DFT results

A Mo<sub>i</sub> center in Ta<sub>5</sub>N<sub>6</sub> [P6<sub>3</sub>/mcm] was studied in r²SCAN, where its Mo Bader charge equals 1.18 e, its magnetic moment on the Mo atom equals 0 μB, its Ω<sub>rel</sub> equals 7.7 Å³, its minimum Mo-N distance equals 2.13 Å and its minimum Mo-Ta distance equals 2.69 Å.
A Mo atom (in Cl2MoO2; bonded to 2 O and 2 Cl, and to Br of the surface) of reacted MoO2Cl2 (turned into BrCl2MoO2 (with Br from the slab, on Si)) on Br/Si(100)-(2×1) (1 ML, one Br per dimer atom) (adsorbate coverage of 0.85 per nm²) was studied in r²SCAN on r²SCAN+rVV10 geometries (remark: other products may be lower; less sure, as electrons probably drifted into a level that the hole pulls down), where its QTAIM charge of Mo in the presence of the core hole, including the hole's charge equals 1.95 e and its Bader electrons gained by the adsorbate upon core-hole creation (overestimates the charge transfer) equals 0.97.
Within r²SCAN on r²SCAN+rVV10 geometries, a surface Mo atom (bonded to 10 Mo, and to Cl and W of the adsorbate; level with the adsorbate-free surface's top heavy atom; one of 2 alike) beside intact adsorbed WCl5 on Mo(110) (clean surface) (adsorbate coverage of 0.89 per nm²) (remark: at best metastable, as a reacted form is lower) is found to have a Bader atomic charge q(Mo) in the electronic ground state of 0.14 e and a QTAIM charge of Mo in the presence of the core hole, including the hole's charge of -0.32 e.
Cleavage through a sheet of Mo on Co sites in the (111) plane of CoSi2 [Fm-3m] (fluorite-type structure, 2.05 Mo per nm² or 1 per 4 primitive cells of the plane, neutral cell, cut between atomic planes 1.53 Å apart, with Si outermost on both sides, with Mo in the crystal before cleaving) was studied in r²SCAN, where its Mo Bader charge equals -0.09 e, its minimum Mo-Si distance equals 2.401 Å and its elongation along the sheet normal equals 0.11 Å.
A Mo atom (bonded to 6 C) of intact adsorbed Mo(CO)6 on bare AlN (10-10) substrate (adsorbate coverage of 1.08 per nm²) was studied in r²SCAN on r²SCAN+rVV10 geometries (remark: a bond of the surface opens), where its Bader atomic charge q(Mo) in the electronic ground state equals 1.43 e, its QTAIM charge of Mo in the presence of the core hole, including the hole's charge equals 1.10 e and its Bader electrons gained by the adsorbate upon core-hole creation (overestimates the charge transfer) equals 0.28.